1. copper(I) sulfate (No. 70), atomically thin sheet, 1-layer: r2SCAN+D3(BJ) theoretical minimum vertical band gap 2.710 eV
2. (001)-oriented hafnium diselenide surface (No. 14), 6.6 Å thick layer: PET-OMAD-S (machine-learned potential) surface energy per unit area 0.43 J/m2
3. β-Ge3N4 (P63/m): PET-OMat-S (machine-learned potential) formation energy -0.10 eV/atom; vs expt.: Ge3N4 (phase not stated): formation enthalpy -61.9 kJ/mol (298 K)
4. ordered Mg0.5Zn0.5SnO3 (No. 146): PBE arithmetic mean of the Voigt and Reuss shear moduli 63.69 GPa, Hill Young's modulus EH 166.3 GPa, Γ-point frequency of the computational cell's topmost phonon branch 622.0 1/cm, mixing enthalpy with respect to R32 ZnSnO3 and R32 MgSnO3 -4.371 meV/atom, Poisson's ratio (Voigt–Reuss–Hill average) 0.306, longitudinal wave speed cL in a polycrystal 6.183 km/s
5. Ga2NP (No. 156), neutral vacant P site (site 1 of 2), cell size N_atoms = 32: PBEsol (remark: doubtful) total magnetization of the cell 0.076 Bohr magnetons, highest spin magnetic moment among all atomic sites 0.006 Bohr magnetons
6. (100)-oriented ordered HgS0.8Se0.2 surface (No. 119), 6.3 Å thick layer: PBEsol VBM depth below vacuum 5.42 eV
7. Sn3Se2S4, sheet: PBE CBM depth below vacuum 5.24 eV
8. lutetium nickel borocarbide (No. 139), Cu substituting for Ni, with 10% copper: PBEsol (remark: doubtful: the average over energy may be far from the value at the Fermi level itself, and can even change the other way) density of states within about 0.4 eV of the Fermi energy 0.419 states/eV per atom
9. Ni2Si (Fm-3m), (110) surface, 5.6 Å film: r²SCAN density of states within about 0.2 eV of the Fermi energy 0.353 states/eV per atom
10. ordered Zn1.5Cd0.5SnO4 (No. 6): PBEsol calculated density 6.662 g/cm^3, mean NN distance 1.992 Å, lattice parameter a 5.324 Å, cell parameter along the b axis 3.280 Å, lattice constant c 9.623 Å, angle β between the conventional lattice vectors a and c 90.81 °
11. (100)-oriented YMnAl surface (No. 129), 6.3 Å thick layer: PET-OMat-S (machine-learned potential) surface energy per unit area 1.27 J/m2
12. HfTaAlC (No. 164): TPSS density of states within about 0.4 eV of the Fermi energy 0.323 states/eV per atom
13. (010)-oriented Ti3CrN4 surface (No. 12), 5.9 Å thick layer: PBEsol theoretical band gap 0.00 eV
14. Hf2ZrTiSe8 (P-3m1), Bi substituting for Se (site 3 of 4), 12.5% Bi: r2SCAN+D3(BJ) density of states within about 0.4 eV of the Fermi energy 0.241 states/eV per atom
15. (100)-oriented SrAg2AlSb surface (No. 107), 4.4 Å thick layer: LDA workfunction 4.10 eV
16. NiCu2Al3 (P-3m1), (10-10) surface, 7.1 Å film: PBEsol theoretical band gap 0.00 eV
17. PtPdSi2 (P21/m), Ge substituting for Si (site 1 of 2), 25% Ge: PBE density of states within about 0.4 eV of the Fermi energy 0.266 states/eV per atom
18. alpha-calcium pentafluoroaluminate (No. 15), neutral vacant F site (site 1 of 3), cell size N_atoms = 28: optB88-vdW total magnetization of the cell 1 Bohr magnetons, highest spin magnetic moment among all atomic sites 0.469 Bohr magnetons
19. CdGeZn2Sn2O8 (No. 12): HSE06@PBE theoretical band gap 0.83 eV
20. TaTi3O8 (No. 47): optB86b-vdW density of states within about 0.4 eV of the Fermi energy 0.515 states/eV per atom
21. Sc5InN6 (No. 12): PBEsol harmonic mean of the directional hole effective masses 0.390 mₑ
22. (11-20)-oriented ordered Mg0.5Cd0.5S surface (No. 156), 6.1 Å thick layer: PBE0@PBE theoretical band gap 4.29 eV
23. zinc-blende ZnSe (F-43m), (110) surface, 10.0 Å film: rev-vdW-DF2 (remark: doubtful: it includes the strain energy of another functional's geometry) surface energy per unit area 0.49 J/m2; vs expt.: surface energy 0.6 J/m² ((110) face, fracture energy, fracture experiments)
24. Mg2Zn2S3Se (P3m1), neutral Se-on-S antisite (next to 3 Mg and 1 Zn), 32-atom cell: PBEsol average nearest-neighbor outward relaxation at the defect site 0.081 Å, greatest distance moved by any host atom 0.090 Å